DFT results

Compound & Space group & System & Functional & Remark & Result \\
\hline
orthorhombic cesium lead bromide & Pnma, no. 62 & ε$_{biax}$ = -2.4% in the (001) plane & GGA-PBE & - & elastic strain energy 3.647 meV per atom; average in-plane stress (σ$_{xx}$ + σ$_{yy}$)/2 (tensile > 0) -0.637 GPa \\
GaAlAs$_2$ & P3m1, no. 156 & ε$_{biax}$ = -1% in the (0001) plane & AM05 & - & elastic strain energy 2.519 meV per atom; average in-plane stress (σ$_{xx}$ + σ$_{yy}$)/2 (tensile > 0) -1.691 GPa \\
Ni$_3$IrGe$_2$Si$_2$ & I4mm, no. 107 & uniaxial ε_[110] = -3%, ε$_⊥$ = 0 & CHGNet 0.3.0 (machine-learned potential) & - & elastic strain energy 5.927 meV per atom; uniaxial stress σ (positive in tension) -5.085 GPa \\
In$_5$Sb$_4$Bi & Imm2, no. 44 & ε$_{biax}$ = -0.75% in the (001) plane & PET-OMat-S (machine-learned potential) & - & elastic strain energy 0.516 meV per atom; average in-plane stress (σ$_{xx}$ + σ$_{yy}$)/2 (tensile > 0) -0.301 GPa \\
SiGe & Pmma, no. 51 & ε$_{biax}$ = -2.4% in the (100) plane & GFN1-xTB (tight binding) & - & elastic strain energy 12.30 meV per atom; average in-plane stress (σ$_{xx}$ + σ$_{yy}$)/2 (tensile > 0) -3.471 GPa \\
InAl5P2As4 & Pmm2 & +1.2% biaxial strain in the (010) plane & GFN1-xTB (tight binding) & - & elastic strain energy 2.277 meV per atom; average in-plane stress (σ$_{xx}$ + σ$_{yy}$)/2 (tensile > 0) 1.348 GPa \\
Mn$_2$GaAlGe$_2$ & P4mm, no. 99 & ε$_{biax}$ = -2.4% in the (110) plane & GGA-PBE & doubtful: it includes the strain energy of another functional's geometry & elastic strain energy 35.80 meV per atom \\
Cd$_2$HgZnS$_4$ & P3m1, no. 156 & ε$_{biax}$ = -0.8% in the (0001) plane & Stillinger-Weber (force field) & - & elastic strain energy 1.345 meV per atom; average in-plane stress (σ$_{xx}$ + σ$_{yy}$)/2 (tensile > 0) -1.171 GPa \\
BaSrHfSnO$_6$ & F$\bar{4}$3m, no. 216 & ε_[110] = -0.75%, uniaxial & GGA-PBEsol & - & elastic strain energy 0.635 meV per atom; uniaxial stress σ (positive in tension) -1.790 GPa \\
SiO$_2$ (silica) & I4$_1$/amd, no. 141 & uniaxial ε_[100] = -2.4%, ε$_⊥$ = 0 & BKS (force field) & - & elastic strain energy 10.90 meV per atom; uniaxial stress σ (positive in tension) -18.46 GPa \\
chalcopyrite silver gallium sulfide & I$\bar{4}$2d, no. 122 & ε$_{biax}$ = +2% in the (001) plane & DFT-LDA & - & elastic strain energy 3.419 meV per atom; average in-plane stress (σ$_{xx}$ + σ$_{yy}$)/2 (tensile > 0) 1.364 GPa \\
ZrRuN2 & R-3m & +2.4% shear strain between [0001] and [1-100] & BLYP & - & elastic strain energy 3.372 meV per atom; shear stress τ 3.981 GPa \\
MoCoNiSi$_6$ & I4mm, no. 107 & ε$_{biax}$ = -1.5% in the (001) plane & PET-OMAD-S (machine-learned potential) & - & elastic strain energy 4.736 meV per atom; average in-plane stress (σ$_{xx}$ + σ$_{yy}$)/2 (tensile > 0) -3.727 GPa \\
anatase titanium dioxide & - & uniaxial ε_[110] = +2%, ε$_⊥$ = 0 & GGA-PBEsol & - & elastic strain energy 4.108 meV per atom; uniaxial stress σ (positive in tension) 6.065 GPa \\
SrCaSi & Pnma, no. 62 & ε$_{biax}$ = -1% in the (001) plane & r²SCAN & - & elastic strain energy 1.431 meV per atom; average in-plane stress (σ$_{xx}$ + σ$_{yy}$)/2 (tensile > 0) -0.712 GPa \\
HfZr$_3$O$_8$ & P$\bar{4}$2m, no. 111 & ε$_{biax}$ = -1% in the (110) plane & PET-OMat-S (machine-learned potential) & - & elastic strain energy 1.986 meV per atom; average in-plane stress (σ$_{xx}$ + σ$_{yy}$)/2 (tensile > 0) -2.800 GPa \\